## amorphous gallium-zinc oxide (5:1 Ga:Zn), Ga atom (neighbours O at 1.84, 1.86 and 1.89 Å; H at 1.58 Å; nearest metal Ga at 2.77 Å; 1.58 Å from the defect) at an O vacancy with one H 2.4 Å away (charge -1; as H on metal; the missing O was bonded to 2 Ga and 1 Zn; the metals nearest to the vacant site are Ga at 1.5 Å, Zn at 1.7 Å, Ga at 2.1 Å, Ga at 2.6 Å and Ga at 2.9 Å)
DFT (r2SCAN) results
remark: not checked against measurements; a learned potential made the glass; metals trap two of the electrons; without the cell's charged background, about 0.2 eV higher per unit of positive charge; with the core hole its sign may differ
Ga 1s BE shift (initial state only) vs. mean Ga BE of the defect-free film: -0.36 eV
initial-state ΔBE(Ga 1s) vs. the same atom without the defect: -0.62 eV

## non-crystalline Ga2O3, Ga atom (bonded to 4 O; 3.90 Å from the defect) at an O vacancy with one H 2.6 Å away (charge -1; as H on metal; the missing O was bonded to 4 Ga; the metals nearest to the vacant site are Ga at 1.5 Å, Ga at 1.8 Å, Ga at 2.3 Å, Ga at 2.3 Å and Ga at 3.3 Å)
DFT (r2SCAN) results
remark: not checked against measurements; a learned potential made the glass; metals trap two of the electrons; without the cell's charged background, about 0.2 eV higher per unit of positive charge; with the core hole its sign may differ
Ga 1s BE shift (initial state only) vs. mean Ga BE of the defect-free film: 0.14 eV
initial-state ΔBE(Ga 1s) vs. the same atom without the defect: 0.03 eV

## amorphous In-Ga oxide (In:Ga = 1:5), Ga atom (bonded to 4 O; 3.61 Å from the defect) at an O vacancy holding two H (charge +2; as one H on metal and a hydroxyl; the missing O was bonded to 1 In and 2 Ga; nearest metals Ga at 1.8 Å, Ga at 1.9 Å, In at 2.5 Å, Ga at 3.2 Å and Ga at 3.6 Å)
DFT (r2SCAN) results
remark: not checked against measurements; a learned potential made the glass; without the cell's charged background, about 0.2 eV higher per unit of positive charge; with the core hole its sign may differ
Ga 1s BE shift (initial state only) vs. mean Ga BE of the defect-free film: 0.19 eV
initial-state ΔBE(Ga 1s) vs. the same atom without the defect: 0.23 eV

## amorphous In-Ga-Zn-O (In:Ga:Zn = 1:3:6), Ga atom (bonded to 4 O; 3.50 Å from the defect) at an O vacancy (charge +2; the missing O was bonded to 1 Ga and 3 Zn; nearest metals Zn at 2.0 Å, Zn at 2.1 Å, Zn at 2.1 Å, Ga at 2.5 Å and Zn at 3.2 Å)
DFT (r2SCAN) results
remark: not checked against measurements; a learned potential made the glass; without the cell's charged background, about 0.2 eV higher per unit of positive charge; with the core hole its sign may differ
Ga 1s BE shift (initial state only) vs. mean Ga BE of the defect-free film: -0.01 eV
initial-state ΔBE(Ga 1s) vs. the same atom without the defect: 0.03 eV

## amorphous gallium-zinc oxide (1:2 Ga:Zn), Ga atom (with a share of the trapped electrons; neighbours O at 1.90, 1.93 and 1.98 Å; nearest metal Zn at 2.46 Å; 1.5 Å from the defect) at an O vacancy (charge 0; the missing O was bonded to 1 Ga and 2 Zn; nearest metals Ga at 1.5 Å, Zn at 1.5 Å, Zn at 1.9 Å, Ga at 3.0 Å and Zn at 3.3 Å)
DFT (r2SCAN) results
remark: not checked against measurements; a learned potential made the glass; with the core hole its sign may differ
Ga 1s BE shift (initial state only) vs. mean Ga BE of the defect-free film: 0.05 eV
initial-state ΔBE(Ga 1s) vs. the same atom without the defect: 0.13 eV

## amorphous Ga-Zn oxide (Ga:Zn = 1:5), Ga atom (bonded to 4 O; 2.61 Å from the defect) at an O vacancy (charge +2; the missing O was bonded to 1 Ga and 3 Zn; nearest metals Zn at 2.0 Å, Zn at 2.4 Å, Zn at 2.6 Å, Ga at 2.6 Å and Zn at 3.0 Å)
DFT (r2SCAN) results
remark: not checked against measurements; a learned potential made the glass; without the cell's charged background, about 0.2 eV higher per unit of positive charge; with the core hole its sign may differ
Ga 1s BE shift (initial state only) vs. mean Ga BE of the defect-free film: -0.16 eV
initial-state ΔBE(Ga 1s) vs. the same atom without the defect: -0.12 eV

## amorphous In-Ga-Zn oxide (In:Ga:Zn = 1:4:1), Ga atom (neighbours O at 1.83, 1.89 and 1.91 Å; H at 1.55 Å; nearest metal Zn at 3.12 Å; 1.55 Å from the defect) at an O vacancy with one H 2.5 Å away (charge +1; as H on metal; the missing O was bonded to 3 Ga; the metals nearest to the vacant site are Ga at 1.8 Å, Ga at 2.2 Å, Ga at 2.3 Å, Zn at 2.8 Å and Ga at 3.1 Å)
DFT (r2SCAN) results
remark: not checked against measurements; a learned potential made the glass; without the cell's charged background, about 0.2 eV higher per unit of positive charge; with the core hole its sign may differ
Ga 1s BE shift (initial state only) vs. mean Ga BE of the defect-free film: -0.16 eV
initial-state ΔBE(Ga 1s) vs. the same atom without the defect: -0.43 eV

## amorphous gallium-zinc oxide (2:1 Ga:Zn), Ga atom (bonded to 4 O; 3.81 Å from the defect) at interstitial H (charge -1; as a hydroxyl; nearest metals Ga at 2.4 Å, Ga at 2.4 Å, Ga at 2.6 Å, Ga at 2.9 Å and Ga at 3.0 Å)
DFT (r2SCAN) results
remark: not checked against measurements; a learned potential made the glass; metals trap two of the electrons; includes a lasting rearrangement of the glass; without the cell's charged background, about 0.2 eV higher per unit of positive charge; with the core hole its sign may differ
Ga 1s BE shift (initial state only) vs. mean Ga BE of the defect-free film: 0.00 eV
initial-state ΔBE(Ga 1s) vs. the same atom without the defect: -0.24 eV

## amorphous In-Ga-Zn-O (In:Ga:Zn = 1:2:1), Ga atom (bonded to 5 O; 3.85 Å from the defect) at an O vacancy holding one H (charge +1; as H on metal; the missing O was bonded to 1 In and 2 Ga; nearest metals Ga at 1.8 Å, Ga at 2.2 Å, In at 3.3 Å, In at 3.4 Å and Ga at 3.5 Å)
DFT (r2SCAN) results
remark: not checked against measurements; a learned potential made the glass; without the cell's charged background, about 0.2 eV higher per unit of positive charge; with the core hole its sign may differ
Ga 1s BE shift (initial state only) vs. mean Ga BE of the defect-free film: -0.20 eV
initial-state ΔBE(Ga 1s) vs. the same atom without the defect: 0.28 eV

## amorphous indium-gallium oxide (1:2 In:Ga), Ga atom (bonded to 4 O; 3.22 Å from the defect) at an O vacancy (charge +2; the missing O was bonded to 3 Ga; nearest metals Ga at 2.2 Å, Ga at 2.6 Å, Ga at 2.6 Å, Ga at 3.1 Å and Ga at 3.2 Å)
DFT (r2SCAN) results
remark: not checked against measurements; a learned potential made the glass; includes a lasting rearrangement of the glass; without the cell's charged background, about 0.2 eV higher per unit of positive charge; with the core hole its sign may differ
Ga 1s BE shift (initial state only) vs. mean Ga BE of the defect-free film: 0.41 eV
initial-state ΔBE(Ga 1s) vs. the same atom without the defect: 0.32 eV

## amorphous indium-gallium oxide (2:1 In:Ga), Ga atom (bonded to 4 O; 2.85 Å from the defect) at interstitial H (charge +1; as a hydroxyl; nearest metals Ga at 2.4 Å, In at 2.6 Å, Ga at 2.8 Å, Ga at 2.9 Å and In at 3.0 Å)
DFT (r2SCAN) results
remark: not checked against measurements; a learned potential made the glass; without the cell's charged background, about 0.2 eV higher per unit of positive charge; with the core hole its sign may differ
Ga 1s BE shift (initial state only) vs. mean Ga BE of the defect-free film: 0.30 eV
initial-state ΔBE(Ga 1s) vs. the same atom without the defect: 0.06 eV

## amorphous indium-gallium oxide (1:1 In:Ga), Ga atom (bonded to 5 O; 3.24 Å from the defect) at an O vacancy holding one H (charge -1; as H on metal; the missing O was bonded to 1 In and 2 Ga; nearest metals Ga at 1.7 Å, In at 2.0 Å, Ga at 3.0 Å, Ga at 3.5 Å and Ga at 3.5 Å)
DFT (r2SCAN) results
remark: not checked against measurements; a learned potential made the glass; it may ionize in a larger cell; metals trap two of the electrons, and in HSE06 such forms are almost never as stable as charge +1; includes a lasting rearrangement of the glass; without the cell's charged background, about 0.2 eV higher per unit of positive charge; with the core hole its sign may differ
Ga 1s BE shift (initial state only) vs. mean Ga BE of the defect-free film: 0.32 eV
initial-state ΔBE(Ga 1s) vs. the same atom without the defect: 0.43 eV

## amorphous InGaZnO4 of low density (5.24 g/cm³), Ga atom (bonded to 4 O; 2.79 Å from the defect) at an O vacancy with one H 4.2 Å away (charge -1; as H on metal; the missing O was bonded to 2 In and 1 Zn; the metals nearest to the vacant site are In at 1.6 Å, In at 1.8 Å, Zn at 2.2 Å, Zn at 2.6 Å and In at 3.4 Å)
DFT (r2SCAN) results
remark: not checked against measurements; a learned potential made the glass; metals trap two of the electrons, and in HSE06 such forms are almost never as stable as charge +1; without the cell's charged background, about 0.2 eV higher per unit of positive charge; with the core hole its sign may differ
Ga 1s BE shift (initial state only) vs. mean Ga BE of the defect-free film: -0.27 eV
initial-state ΔBE(Ga 1s) vs. the same atom without the defect: -0.18 eV

## amorphous In-Ga-Zn-O (In:Ga:Zn = 2:3:1), Ga atom (bonded to 5 O; 3.75 Å from the defect) at an O vacancy (charge +2; the missing O was bonded to 1 In and 2 Ga; nearest metals In at 2.0 Å, Ga at 2.3 Å, Ga at 2.5 Å, Ga at 3.5 Å and Ga at 3.7 Å)
DFT (r2SCAN) results
remark: not checked against measurements; a learned potential made the glass; includes a lasting rearrangement of the glass; without the cell's charged background, about 0.2 eV higher per unit of positive charge; with the core hole its sign may differ
Ga 1s BE shift (initial state only) vs. mean Ga BE of the defect-free film: 0.71 eV
initial-state ΔBE(Ga 1s) vs. the same atom without the defect: 0.21 eV

## amorphous In-Ga-Zn-O (In:Ga:Zn = 10:1:1), Ga atom (with a share of the trapped electrons; neighbours O at 1.84, 1.86 and 1.94 Å; nearest metal In at 2.76 Å; 1.69 Å from the defect) at an O vacancy (charge 0; the missing O was bonded to 2 In, 1 Ga and 1 Zn; nearest metals In at 1.4 Å, Ga at 1.7 Å, In at 2.5 Å, Zn at 2.6 Å and In at 3.5 Å)
DFT (r2SCAN) results
remark: not checked against measurements; a learned potential made the glass; with the core hole its sign may differ
Ga 1s BE shift (initial state only) vs. mean Ga BE of the defect-free film: -0.05 eV
initial-state ΔBE(Ga 1s) vs. the same atom without the defect: 0.27 eV

## amorphous In-Ga-Zn oxide (In:Ga:Zn = 1:3:2), Ga atom (bonded to 4 O; 3.40 Å from the defect) at an O vacancy with one H 3.9 Å away (charge -1; as H on metal; the missing O was bonded to 2 Ga and 1 Zn; the metals nearest to the vacant site are Zn at 1.2 Å, Ga at 1.8 Å, Ga at 2.2 Å, Zn at 3.1 Å and Zn at 3.6 Å)
DFT (r2SCAN) results
remark: not checked against measurements; a learned potential made the glass; metals trap two of the electrons, and in HSE06 such forms are almost never as stable as charge +1; includes a lasting rearrangement of the glass; without the cell's charged background, about 0.2 eV higher per unit of positive charge; with the core hole its sign may differ
Ga 1s BE shift (initial state only) vs. mean Ga BE of the defect-free film: 0.20 eV
initial-state ΔBE(Ga 1s) vs. the same atom without the defect: 0.45 eV